monoclinic Hf2SSe2Te in Pm | LDA | calculated energy gap 0.00 eV